Crystal; Symmetry; Case; Theory; Remark; Result
Sn5Te6; C2/m; P substituting for Te (site 1 of 3), 1 in 18; PET-MAD-S 1.6 (machine-learned potential); doubtful: it includes the strain energy of another functional's geometry; substitution energy 1.05 eV
UO2F2 (uranyl fluoride); R-3m; 2D sheet, 1-layer slab; TASK; -; VBM depth below vacuum 9.30 eV
CuGaOS; P21/c; -; SevenNet-0 (machine-learned potential); doubtful: it relaxed to a cell whose proportions differ from the given one's by over 8%; atomic volume 17.1 A^3/atom
As3Ga5PSb; R3m; (11-20)-oriented surface, 4.0-Å-thick slab; PBEsol; -; calculated min. direct gap 1.635 eV
Cd4HgSeTe4; I-4; -; SevenNet-l3i5 (machine-learned potential); -; "G_Hill 12.28 GPa; Hill Young's modulus EH 33.04 GPa; stiffness matrix element C11 48.87 GPa; stiffness matrix element C12 27.04 GPa; stiffness matrix element C13 31.05 GPa; stiffness matrix element C33 45.32 GPa"
MnPd9Ni2; P4/mmm; -; PBEsol; -; "density of states N(E) averaged over approximately EF ± 0.4 eV 1.354 states/eV per atom; spin polarisation near the Fermi level -25.64 %; max. atomic spin moment ms 3.894 μ_B"
Al5As3GaSb3; Pm; Be_Al (site 2 of 5), substituted fraction x = 1/20; r2SCAN; -; "calculated largest spacing between adjacent energy levels near the Fermi level 1.046 eV; calculated E_LUMO − E_HOMO 0.000 eV"
BaGe2Mn2; I4/mmm; (101)-oriented surface, 7.7-Å-thick slab; r2SCAN; -; "density of states N(E) averaged over approximately EF ± 0.2 eV 0.392 states/eV per atom; spin polarisation near the Fermi level 32.93 %; max. atomic spin moment ms 3.265 μ_B"
Cu3MgZn9; P-1; V_Cu× (next to 2 Cu and 8 Zn), 26-atom supercell; PBEsol; -; density of states N(E) averaged over approximately EF ± 0.4 eV 0.262 states/eV per atom
AuLa3S6; P-1; (110)-oriented surface, 10.7-Å-thick slab; HSE06; -; calculated band gap 1.58 eV
Ga2GeMgN4; Pmm2; -; TASK; -; median energy of optical transitions 9.077 eV
As2P3Ta5; P-6m2; S_P (site 2 of 2), substituted fraction x = 1/9; HSE12s; -; density of states N(E) averaged over approximately EF ± 0.4 eV 0.147 states/eV per atom
SbSiV; P4/nmm; Zr_V, substituted fraction x = 1/8; TPSS; -; density of states N(E) averaged over approximately EF ± 0.4 eV 0.334 states/eV per atom
CrMnSiV; F-43m; (110)-oriented surface, 8.0-Å-thick slab; LDA; doubtful: it includes the strain energy of another functional's geometry; surface energy γ 3.21 J/m2
Sc5SbBi4; Immm; neutral Sc vacancy (site 2 of 3), 30-atom cell; PBEsol; -; density of states N(E) averaged over approximately EF ± 0.4 eV 0.382 states/eV per atom
CrTi2Zn; P4/mmm; (110)-oriented surface, 4.3-Å-thick slab; PBEsol; -; surface energy γ 2.14 J/m2
MnN3Sr3; P63/m; (0001)-oriented surface, 5.2-Å-thick slab; vdW-DF; doubtful: it includes the strain energy of another functional's geometry; surface energy γ 0.75 J/m2
Fr5O2PoPt; P4/mmm; V_O×, 36-atom supercell; r2SCAN; -; "avg. 1NN radial relaxation around the defect (+ outward, − inward) 0.071 angstrom; largest displacement magnitude among host-lattice atoms 0.161 angstrom"
MgLa2Cu3Zn4; P-4m2; neutral Cu vacancy (5-fold site), 30-atom cell; OFR2; doubtful: the cells may differ in a second way, such as a distortion that only some of them made, so their differences needn't come from the stated change; density of states N(E) averaged over approximately EF ± 0.4 eV 0.688 states/eV per atom
AlInPt4Sb2Ti4; I-4; -; MS0; -; atomic volume 19.1 A^3/atom
IrSiTe; P21/c; -; PBEsol; -; bulk modulus 145 GPa
Ni5Ta2; C2/c; Ta_i×, 28-atom supercell; r²SCAN+rVV10; -; density of states N(E) averaged over approximately EF ± 0.4 eV 0.645 states/eV per atom
Sc5Si3; P63/mcm; Sn_Sc (15-fold site), substituted fraction x = 1/20; HSE06; -; density of states N(E) averaged over approximately EF ± 0.4 eV 0.436 states/eV per atom
Hf2Se3Te; Pm; 2D sheet, 1-layer slab; MACE-MPA-0 (machine-learned potential); doubtful: it includes the strain energy of another functional's geometry; formation energy per atom -1.22 eV atom⁻¹